DFT results

r2SCAN+rVV10 predicts that a two-dimensional structure of MoTlOI$_{4}$ (C2) (layer count 1) (remark: not the ground state) has a highest spin magnetic moment among all atomic sites of 0.479 μB.